Computed values

Within r2SCAN+rVV10, orthorhombic Pca2_1 HfO₂ with Al and Sc on 3.12% and 3.12% of the cation sites and compensating V_O on 1.56% of the O sites (cell relaxed to zero stress, single Hf₃₀AlScO₆₃ SQS, all units switched together through Pbcm, oxygen penetrating the cation planes) is found to have a volume per cation site (at the transition state) of 32.13 Å³ and a theoretical band gap (at the transition state) of 3.82 eV.
Within transition-state theory on rev-vdW-DF2 on r2SCAN+rVV10 geometries, one NO molecule in a-Si₄O₅N₂ (remark: not checked against measurements; a learned potential made the glass; the search can miss sites where the gas takes an electron or reacts; uncertain by an order of magnitude or more; a real film may be far more permeable) is found to have a log10 of the permeability in mol/(m s Pa) (dilute gas, 25 °C, median over 5 cells) of -38.7, a log10 of the permeability in mol/(m s Pa) (dilute gas, 200 °C, median over 5 cells) of -30.1, a log10 of the permeability in mol/(m s Pa) (dilute gas, 400 °C, median over 5 cells) of -25.7 and a log10 of the permeability in mol/(m s Pa) (dilute gas, 900 °C, median over 5 cells) of -21.2.
Within ωB97M-V//ωB97X-D3(BJ), anion dissociation (SO₂(OH)⁻ → SO(OH) + O⁻, gas phase) (remark: not checked against measurements) is found to have a dissociation energy at 0 K of 5.53 eV.
Ge–H bond scission by OH⁻(aq) in the SiGe model cluster Ge(SiH₃)F₂–H (microsolvated by 3 extra waters, 1 mol/L etchant, associative route) was studied in PBE0-D3(BJ)/SMD//B3LYP-D4 (remark: this method missed its lab check; the change with temperature is unreliable; rough, as its top isn't a saddle; ωB97M-V's barriers for Ge and SiGe are far above those from measured etch rates), where its log10 of the Eyring rate per bond in s⁻¹ (80 °C, 1 mol/L of etchant) equals -5.4.
the dissociation of adsorbed (CH₃)₃CNH₂ into adsorbed CH₃C(CH₂)(CH₃)NH₂ and H on the N/Ti-terminated TiN(100) surface was studied in harmonic transition-state theory on rev-vdW-DF2 (remark: this method missed its lab check on barriers), where its log10 of the forward rate constant in s⁻¹ (200 °C) equals -1.2, its log10 of the forward rate constant in s⁻¹ (300 °C) equals 1.1, its log10 of the forward rate constant in s⁻¹ (400 °C) equals 2.7, its log10 of the backward rate constant in s⁻¹ (300 °C, per site at unit coverages) equals 8.3 and its log10 of the reaction probability per collision from the gas (300 °C) equals -7.3.
Within optB88-vdW//rev-vdW-DF2, the bond scission of adsorbed IrO(CH₂CHCHCH₂) that gives Ir(CH₂CHCHCH₂)* and O* on iridium (211) (remark: this method puts whole depositions too far uphill) is found to have a reaction energy (each species adsorbed separately) of -0.63 eV.
The 13 O atoms (those within 4 Å of the defect) at an O vacancy (charge +2; the missing O was bonded to 2 In and 1 Ga; nearest metals In at 2.6 Å, In at 2.6 Å, Zn at 2.8 Å, In at 2.9 Å and Ga at 3.1 Å) in InGaZnO₄ quenched into the amorphous state at 270 K ps⁻¹ was studied in r²SCAN (remark: not checked against measurements; a learned potential made the glass; without the cell's charged background, about 0.2 eV higher per unit of positive charge), where its mean initial-state O 1s binding-energy shift (relative to the same atoms without the defect) equals 0.30 eV.
Within r²SCAN, N trapped at a vacancy in W [Im-3m] (vacancies in equilibrium, under 1 bar each of NH3 and H2, if no compound forms) (remark: not checked against measurements) is found to have a log10 of the solubility in N atoms per host atom (100 °C) of -40.1, a log10 of the solubility in N atoms per host atom (400 °C) of -21.3 and a log10 of the solubility in N atoms per host atom (800 °C) of -12.4.
Within r²SCAN, Mg on Zr's site in monoclinic ZrO2 [P21/c] (charge 0) (remark: such values missed their lab check, which had only other elements) is found to have an initial-state Zr 3d binding-energy shift from the perfect crystal (one atom 3.2 Å from the defect's centre) of -0.14 eV, an initial-state Zr 3d binding-energy shift from the perfect crystal (one atom 3.4 Å from the defect's centre, the lower in value of 2 sorts there) of -0.07 eV, an initial-state Zr 3d binding-energy shift from the perfect crystal (one atom 3.4 Å from the defect's centre, the higher in value of 2 sorts there) of 0.07 eV, an initial-state Zr 3d binding-energy shift from the perfect crystal (one atom 3.5 Å from the defect's centre, the lower in value of 2 sorts there) of -0.03 eV, an initial-state Zr 3d binding-energy shift from the perfect crystal (one atom 3.5 Å from the defect's centre, the higher in value of 2 sorts there) of 0.07 eV and an initial-state Zr 3d binding-energy shift from the perfect crystal (one atom 3.6 Å from the defect's centre) of 0.16 eV.
Within HSE06, interstitial N in wurtzite GaN [P63mc] (charge +1, spin 1, about Cs symmetry, nucleus: Ga with 4 N at 1.90 to 1.96 Å, 1.96 Å from the atom with the most spin) (remark: the isotropic part lacks core polarization) is found to have an isotropic ⁶⁹Ga hyperfine coupling a of 50.5 MHz and an axial ⁶⁹Ga hyperfine coupling b (A∥ = a + 2b) of 11.5 MHz.
the gas-phase reaction BCl3 + HF → BFCl2 + HCl was studied in transition-state theory on ωB97M-V//PBE0-D3(BJ) (remark: not checked against measurements; the barrier from the reactants' complex may be much higher), where its log10 of the rate per molecule in s⁻¹ under 100 Pa of the co-reactant (200 °C) equals -3.4, its log10 of the rate per molecule in s⁻¹ under 100 Pa of the co-reactant (300 °C) equals -2.2 and its log10 of the rate per molecule in s⁻¹ under 100 Pa of the co-reactant (400 °C) equals -1.4.
interstitial H in amorphous In-Ga-Zn-O with an In:Ga:Zn atomic ratio of 4:2:3 (168-atom supercell, sample 5) was studied in HSE06 (relaxed in HSE06) (remark: a learned potential made the glass; not checked against measurements; the RPA puts such levels lower in energy), where its transition level below conduction band (+1/-1, between each charge's most stable site, counting only the hydride at -1) equals -1.10 eV and its transition level below conduction band (+1/-1, between each charge's most stable site) equals -0.83 eV.